Simulation summary

Calculations on the reaction Sc(OCH3)2* + F* → Sc vacancy + ScF(OCH3)2(g) at a top Sc atom (originally bonded to 5 F) on fivefold-coordinated site on ScF$_{3}$(100) (1.62 nm² surface cell) with RPBE//r²SCAN+rVV10 (remark: not checked against measurements; the vacancy's form may be peculiar to r2SCAN+rVV10) yield a desorption energy of the volatile etch product of 4.14 eV.
Calculations on the reaction CrO$_{2}$Cl(NH$_{2}$)(g) → CrO$_{2}$Cl(g) + NH$_{2}$(g) with PBE0-D3(BJ)//ωB97X-D3(BJ) (remark: not checked against measurements; the double hybrid and the other functionals disagree) yield a BDE at 0 K of 2.80 eV.
With GGA-PBEsol, we obtain for wurtzite GaN with Ca on 8.33% of the cation sites and Ge on 8.33% of the cation sites (stress-free, one quasi-random Ga40Ca4Ge4N48 cell) (remark: not checked against measurements) a piezoelectric coupling coefficient k$_{t}$^2 of 1.8 %.
Calculations on PH3 adsorbed on Al/Co-terminated CoAl(110) with r²SCAN+rVV10//rev-vdW-DF2 (remark: the same calculation in rev-vdW-DF2 missed its lab check on binding energies; the slab's lower magnetic state isn't used) yield a ΔG$_{ads}$ (harmonic approximation, 200 °C, 10 Pa) of -0.76 eV, a ΔG$_{ads}$ (harmonic approximation, 300 °C, 10 Pa) of -0.53 eV and a ΔG$_{ads}$ (harmonic approximation, 400 °C, 10 Pa) of -0.31 eV.
With r²SCAN, we obtain for substitutional F at the O site in amorphous In$_{2}$O$_{3}$ (site: O, original bonds: O–In 2.07 Å, O–In 2.08 Å, O–In 2.14 Å) (remark: a learned potential made the glass; not checked against measurements; one site in one model) an O vacancy filling energy relative to ½F$_{2}$ (q = 0 empty, q = +1 filled, E$_{F}$ at the CBM, negative if exothermic) of -5.46 eV and an O vacancy filling energy relative to ½F$_{2}$ (q = +2 empty, q = +1 filled, E$_{F}$ at the CBM, negative if exothermic) of -4.09 eV.
Calculations on aluminum-site iridium in Al$_{7}$InN$_{8}$ in Cm (ordered alloy, Wyckoff position 4b coordinated by 4 N atoms at 1.90 Å on average, using elemental reservoirs) with rev-vdW-DF2 with HSE06 band edges (remark: not checked against measurements) yield a defect formation energy with E$_{F}$ halfway between the VBM and CBM of 7.42 eV and an equilibrium charge state for a mid-gap Fermi level of 1 e.
With HSE06 (relaxed in HSE06) + transition-state theory with r²SCAN prefactors, we obtain for H_O (one H on an O site) in amorphous In-Ga-Zn oxide with In:Ga:Zn = 3:2:1 (mean of the values at the individual sites) (remark: a learned potential made the glass; not checked against measurements; in r2SCAN it would probably ionise first at some sites) an order of magnitude (log10) of the per-second rate of the lowest-barrier H hop among the metals at 100 °C, charge state +1 of -8.2, an order of magnitude (log10) of the per-second rate of the lowest-barrier H hop among the metals at 250 °C, charge state +1 of -2.1 and an order of magnitude (log10) of the per-second rate of the lowest-barrier H hop among the metals at 400 °C, charge state +1 of 1.0.
Calculations on Ag at the Σ3 (111)[1-10] symmetric tilt grain boundary in bcc Mo (substituting on the most compressed Mo site, one solute atom per 0.69 nm²) with r²SCAN (remark: this method missed its lab check) yield a segregation energy relative to a substitutional site in bulk Mo (negative = favorable segregation) of -0.64 eV.
Calculations on the gas-phase dissociative ionization e⁻ + NHEt → C2H5⁺ + NH + 2 e⁻ (parent molecule: ethylaminyl radical) with CCSD(T)//ωB97X-D3(BJ) (remark: not checked against measurements) yield a thermochemical threshold at 0 K of 11.38 eV.
With PBEsol on HSE06 geometries, we obtain for an antimony-vacancy complex (Sb$_{Si}$–V$_{Si}$) in Si (charge 0, spin 1/2, about Cs symmetry, nucleus: Si with 4 Si at 2.36 Å, 3.83 Å from the atom with the most spin) (remark: the ground state is unsure) a site spin magnetisation (Voronoi-cell integration) of 0.036 electrons.
Calculations on an isolated pair of neutral Cr and Bi atoms (lowest electronic state found, relative to the separate atoms) with scalar-relativistic MP2 (remark: not checked against measurements) yield a pair interaction energy at an interatomic distance of 1 Å of 199.0 eV.
Calculations on the reaction Ru(EtCp)2 → Ru(EtCp)* + EtCp* (Ru(EtCp)2 = bis(ethylcyclopentadienyl)ruthenium) on clean a-Al$_{2}$O$_{3}$ surface (at a gas pressure of 10 Pa, in a 1.11 nm² simulation cell) with transition-state theory on optB88-vdW//r²SCAN+rVV10 (remark: r2SCAN+rVV10 missed its lab check on sticking probabilities; one patch of a glass that a learned potential made; the saddle covers only part of the step) yield a common logarithm of the rate coefficient for the reverse process (per second) at 250 °C of 8.7.
With r²SCAN+rVV10, we obtain for a short-circuited metal-ferroelectric-metal capacitor of P4mm BaTiO$_{3}$(001) with RuO$_{2}$-terminated SrRuO$_{3}$(001) as the metal (t$_{FE}$ = 17 cation layers, BaO-terminated, film strain ε$_{xx}$ = ε$_{yy}$ = -1%, cubic perovskite SrRuO$_{3}$ strained to the FE lattice, sharp interfaces, single domain, layer index starting at the interface at the tail of P) (remark: not checked against measurements) an out-of-plane polar off-centering of cations relative to anions in cation plane 1 of 0.06 Å, an out-of-plane polar off-centering of cations relative to anions in cation plane 2 of 0.11 Å, an out-of-plane polar off-centering of cations relative to anions in cation plane 3 of 0.10 Å, an out-of-plane polar off-centering of cations relative to anions in cation plane 4 of 0.11 Å, an out-of-plane polar off-centering of cations relative to anions in cation plane 5 of 0.09 Å and an out-of-plane polar off-centering of cations relative to anions in cation plane 6 of 0.12 Å.
With rev-vdW-DF2, we obtain for subsurface interstitial O under the W(110) surface (1.8 O atoms/nm², most stable site 2.15 to 4.3 Å deep) an O height above the topmost atoms of the clean surface of -3.63 Å, a shortest d(O–W) of 1.96 Å and a Bader net atomic charge Q(O) of -1.25 e.
Calculations on the reaction As (second layer) + Si (top layer) → As (top layer) + Si (second layer) (direct exchange between the top two layers; the two bonded atoms swap places directly, with no adatom or vacancy to help) on clean Si(001)-2x1 with its in-plane lattice constant changed by −1.5% (2.29 nm² surface cell) with transition-state theory on rev-vdW-DF2//r²SCAN+rVV10 (remark: not checked against measurements) yield a log10(k/s⁻¹) at 400 °C of 6.7, a log10(k/s⁻¹) at 600 °C of 8.2, a log10(k/s⁻¹) at 800 °C of 9.2 and a log10(k/s⁻¹) at 1000 °C of 9.8.
With RPBE-D3//r²SCAN+rVV10, we obtain for In(NMe2)3 adsorbed on α-cristobalite SiO2(101) with 4.9 single silanols per nm² (coverage 0.61 per nm², reacted: InC6H20N3 (with H2 from the surface, on O)) (remark: the same calculation in r2SCAN+rVV10 missed its lab check; counts from the monomer, though the vapour can be largely dimers) a reactive chemisorption energy, gas-phase reference (negative = exothermic) of -3.35 eV.
Calculations on a Zn atom (neighbours O at 1.91, 1.97, 1.97 and 2.11 Å; nearest metal Ga at 2.79 Å) in a-InGaZnO$_{4}$ (cooling rate 270 K/ps) (melt-quench model no. 5, without defects) with r²SCAN ΔSCF (remark: not checked against measurements; a learned potential made the glass) yield a XPS chemical shift ΔE$_{b}$ of the Zn 2p level relative to its mean in the defect-free film of -0.07 eV.
With HSE06 on r²SCAN geometries, we obtain for an H atom (neighbours Zn at 1.69 Å (which has 4 O), In at 2.20 Å (5 O); nearest O at 2.42 and 2.42 Å) with the most spin in its sphere at interstitial H (charge 0; as H on metal; nearest metals Zn at 1.7 Å, In at 2.2 Å, Zn at 2.6 Å, Ga at 3.0 Å and Ga at 3.2 Å) in amorphous In-Ga-Zn oxide (In:Ga:Zn = 5:1:3) (remark: a learned potential made the glass; the structure isn't a minimum in HSE06; this form is never the stable one in HSE06) an isotropic hyperfine constant A$_{iso}$ of ¹H of 943 MHz, a ¹H hyperfine interaction along the principal axis of weakest coupling of 939 MHz, a principal hyperfine parameter A$_{ii}$ of ¹H (second largest in magnitude) of 943 MHz and a principal value of A(¹H) with the largest magnitude of 947 MHz.
With r²SCAN, we obtain for an H atom (neighbours In at 1.78 Å (which has 5 O), In at 2.07 Å (4 O), In at 2.35 Å (6 O); nearest O at 2.50 and 2.58 Å; H at 2.21 Å) at an O vacancy holding two H (charge 0; as two H on metals; the missing O was bonded to 3 In; nearest metals In at 2.0 Å, In at 2.2 Å, In at 2.3 Å, Ga at 3.0 Å and Zn at 3.1 Å) in amorphous In-Ga-Zn-O (In:Ga:Zn = 4:2:3) (remark: such values missed their lab check, which had only other elements; a learned potential made the glass) a NQCC C_Q for ²H of 0.065 MHz and an EFG asymmetry parameter η of 0.24.
With B3LYP-D4/C-PCM, we obtain for the intermediate in the aqueous cleavage of the Ge-Ge bond of GeH(GeH3)(SiH3)-GeH3 (a cluster model of SiGe) by OH⁻ (3 further explicit waters, etchant at 1 mol/L, direct path with no adduct; at this point: with the bond broken and a new group on the center) a Ge–Ge distance to the leaving group of 4.206 Å, a Ge–O distance to the incoming group of 1.848 Å and a new bond–leaving group bond angle of 50 deg.
Calculations on gaseous SiBrI (name: bromoiodosilylene) with ωB97M-V//ωB97X-D3(BJ) yield a change in cation energy upon geometry optimization from the neutral structure of -0.34 eV and a ΔE$_{relax}$ (anion, neutral geometry → anion geometry) of -0.27 eV.
With r²SCAN+rVV10, we obtain for ZrO$_{2}$ in the tetragonal P42/nmc phase with 3.12% silicon substitution on the cation sublattice (zero stress, one Zr$_{31}$SiO$_{64}$ special quasirandom structure (SQS)) (remark: not checked against measurements) a ⟨ε$_{∞}$⟩ of 5.06.
Calculations on gaseous AlH2(NEtMe) (name: (ethylmethylamido)dihydridoaluminium) with ωB97M-V//ωB97X-D3(BJ) (remark: not checked against measurements; the ion is at best metastable) yield an adiabatic electron affinity of -0.15 eV and an anion VDE of 0.50 eV.
Calculations on an O atom (bonded to 2 In and 1 Ga; 3.66 Å from the defect) at interstitial H (charge -1; as H on metal; nearest metals In at 1.9 Å, In at 2.0 Å, Ga at 3.2 Å, Ga at 3.3 Å and In at 3.3 Å) in amorphous In-Ga-Zn-O (In:Ga:Zn = 2:1:1) with HSE06 on r²SCAN geometries (remark: such values missed their lab check; a learned potential made the glass; usually not the lowest form at this charge) yield a ¹⁷O C_Q of 4.88 MHz.